With r2SCAN+rVV10, we obtain for an MFM capacitor at 0 V (ferroelectric: Pca21 Hf0.5Zr0.5O2 (111), both electrodes: Pt (111)) (6 cation planes thick, ordered alloy, fcc Pt strained to fit the film, abrupt single-domain model, polarization counted from cubic fluorite, polarized from bottom to top, with one O vacancy just above cation plane 4 from the bottom (by its place in the cubic fluorite), on a site that is threefold in the bulk, one per 45 Å², neutral cell, planes counted from the interface that the polarization points away from) (remark: not checked against measurements; an electrode reconstructed; the defect may be spread over several sites) a layer-resolved defect-induced band shift vs. E_F (cation layer 1) of -0.23 eV, a layer-resolved defect-induced band shift vs. E_F (cation layer 2) of -0.24 eV, a layer-resolved defect-induced band shift vs. E_F (cation layer 3) of -0.45 eV, a layer-resolved defect-induced band shift vs. E_F (cation layer 4) of -0.45 eV, a layer-resolved defect-induced band shift vs. E_F (cation layer 5) of -0.40 eV and a layer-resolved defect-induced band shift vs. E_F (cation layer 6) of -0.14 eV.
With r2SCAN+rVV10, we obtain for a shorted capacitor of polar (Pca21) ZrO2 (111) between Ru(0001) electrodes (6 cation planes thick, hcp Ru strained to fit the film, abrupt single-domain model, polarization counted from cubic fluorite, polarized from bottom to top, with one O vacancy just above cation plane 4 from the bottom (by its place in the cubic fluorite), on a site that is threefold in the bulk, one per 46 Å², neutral cell, planes counted from the interface that the polarization points away from) (remark: not checked against measurements) a layer-resolved defect-induced band shift vs. E_F (cation layer 1) of -0.09 eV, a layer-resolved defect-induced band shift vs. E_F (cation layer 2) of -0.24 eV, a layer-resolved defect-induced band shift vs. E_F (cation layer 3) of -0.43 eV, a layer-resolved defect-induced band shift vs. E_F (cation layer 4) of -0.47 eV, a layer-resolved defect-induced band shift vs. E_F (cation layer 5) of -0.35 eV and a layer-resolved defect-induced band shift vs. E_F (cation layer 6) of -0.06 eV.
Calculations on a polar Pca2_1 Hf0.5Zr0.5O2(001) slab between the (0001) faces of two titanium electrodes shorted together (8 cation planes thick, ordered alloy, hcp Ti strained to fit the film, abrupt single-domain model, polarization counted from cubic fluorite, polarized from bottom to top, with one O moved from the film's outermost layer into the electrode at the bottom interface, one per 79 Å², neutral cell, planes counted from the interface that the polarization points away from) with r2SCAN+rVV10 (remark: not checked against measurements; the film became distorted at an interface) yield a layer-resolved defect-induced band shift vs. E_F (cation layer 1) of 0.10 eV, a layer-resolved defect-induced band shift vs. E_F (cation layer 2) of 0.07 eV, a layer-resolved defect-induced band shift vs. E_F (cation layer 3) of 0.06 eV, a layer-resolved defect-induced band shift vs. E_F (cation layer 4) of 0.04 eV, a layer-resolved defect-induced band shift vs. E_F (cation layer 5) of 0.04 eV and a layer-resolved defect-induced band shift vs. E_F (cation layer 6) of 0.02 eV.
Calculations on a wurtzite Al0.67Sc0.33N(0001) film sandwiched between Ti-terminated TiN(111) electrodes under short-circuit conditions (8 cation planes thick, ordered alloy with zigzag chains of the rarer cation, rock-salt TiN strained to fit the film, abrupt single-domain model, polarized from bottom to top, with one N vacancy in the layer of cation plane 4 from the bottom, one per 55 Å², neutral cell, planes counted from the interface that the polarization points away from) with r2SCAN+rVV10 (remark: not checked against measurements; the electrode is strained by up to 5.6%) yield a layer-resolved defect-induced band shift vs. E_F (cation layer 1) of -0.11 eV, a layer-resolved defect-induced band shift vs. E_F (cation layer 2) of -0.38 eV, a layer-resolved defect-induced band shift vs. E_F (cation layer 3) of -0.56 eV, a layer-resolved defect-induced band shift vs. E_F (cation layer 4) of -0.89 eV, a layer-resolved defect-induced band shift vs. E_F (cation layer 5) of -0.60 eV and a layer-resolved defect-induced band shift vs. E_F (cation layer 6) of -0.43 eV.